Calculated properties

compound, symmetry, case, method, remark, most positive stable charge state [e]
HfO2, Pca21, Al on Hf's site next to Mg on Hf's site, HSE, the host may rearrange around Al_Hf–Mg_Hf(0); shallow levels aren't counted, 0